{"compound": "second reaction intermediate (IM2) in the aqueous-phase Zr–O scission of the ZrO2 model cluster Zr(OH)3-OZr(OH)3 by HF", "system": "6 further explicit waters, etchant at 1 mol/L, a path on which the metal first binds the new group; at this point: with the bond whole and a new group other than water on the metal", "method": "ωB97M-V/SMD//B3LYP-D4", "WBI(Zr–O_leaving)": 0.48, "q_IAO(central Zr) [e]": 1.77, "leaving O atom charge (IAO) [e]": -0.83, "Wiberg bond order of the new Zr–F bond": 0.63}
{"compound": "scission of surface-bound Hf(HBr)NBr2 into surface-bound HfNBr2 and HBr on the Hf/N termination of HfN(100)", "method": "rev-vdW-DF2", "remark": "this method missed its lab check; freeing the products takes more than this barrier; a reactant or product has no intact minimum", "activation energy from the adsorbed reactant [eV]": 0.05}
{"compound": "F_O-doped MgZnO2 (Pmc2_1, 1.56% of O sites, 6.6×10^20 cm^-3)", "system": "ordered alloy, periodic array of neutral dopants, site beside 2 Mg and 2 Zn, at the undoped r2SCAN lattice, site symmetry m, no spin-orbit coupling", "method": "DFT (r2SCAN)", "remark": "not checked against measurements; another form is close in energy, and other methods may prefer it", "Fermi energy referenced to the CBM (RBA, dopant-free host, same electron density) [eV]": 0.752, "g(E_F) of the undoped host in the rigid-band model at equal electron concentration [per eV per cm³]": 1.6e+21}
{"compound": "reaction Ni(iPr-amd)2(g) + Al(CH3CH(CH2)CH3)3(g) → NiAl(s) + 2 CH3CH(CH3)NC(CH3)NC(CH3)CH3(g) + 3 CH3C(CH2)CH3(g) + 5/2 H2(g)", "system": "iPr-amd: N,N'-diisopropylacetamidinate", "method": "optB88-vdW//rev-vdW-DF2", "remark": "this method missed its lab check, putting depositions too far uphill", "electronic reaction energy ΔE_r [eV]": 1.80, "ΔG_rxn (200 °C, each gas at 1 bar) [eV]": -3.10, "ΔG_rxn (300 °C, each gas at 1 bar) [eV]": -3.96, "ΔG_rxn (400 °C, each gas at 1 bar) [eV]": -4.82}